DFT results

Mn1 Pd3 Pt2 [C2, #5] / DFT-PBEsol (remark: not the ground state) / formation energy -0.17 eV/atom
LaYAu8Ag4 [P4/mmm] / PET-OMAD-S (machine-learned potential) / formation energy -0.38 eV/atom
Ga3Bi2SbSe6Te3 [P31m] / HSE06+D3(BJ) (remark: doubtful: it includes the strain energy of another functional's geometry) / formation energy -0.35 eV/atom
ScTaO4 [P2/m] / r2SCAN+D3(BJ) / formation energy -3.26 eV/atom
HfZr6Ti5Fe2Se4 [Cm] / DFT-PBEsol / formation energy -0.70 eV/atom
B1 Ca2 Rh6 [Fm-3m, #225] / DFT-PBEsol / formation energy -0.30 eV/atom
Ca2Cu2Ga [C2/c] / optB88-vdW (remark: doubtful: it includes the strain energy of another functional's geometry) / formation energy -0.34 eV/atom
MoPt3Cu2 [P4/mmm] / vdW-DF (remark: doubtful: it includes the strain energy of another functional's geometry) / formation energy -0.18 eV/atom
Ca3 In3 Pt2 [P-62m, #189] / PET-OMat-S (machine-learned potential) / formation energy -0.67 eV/atom
Ag1 Bi2 Cl1 Se3 [P21/m, #11] / DFT-HSE06 (remark: doubtful: it includes the strain energy of another functional's geometry) / formation energy -0.46 eV/atom
BaCoTaO5 [C2/c] / DFT-r2SCAN / formation energy -2.59 eV/atom
Cd4 S1 Se1 Te2 [Amm2, #38] / DFT-PBEsol / formation energy -0.46 eV/atom